Simulation summary

product complex of the gas-phase silylation Rh(MeCp)(chd) + SiH4 → Rh(SiH3)(chd) + MeCpH, singlet; MeCpH: 1-methylcyclopentadiene, chd: 1,3-cyclohexadiene by ωB97M-V//ωB97X-D3(BJ) (remark: not checked against measurements) → enthalpy at 298 K with respect to the infinitely separated reactants 19.0 kJ/mol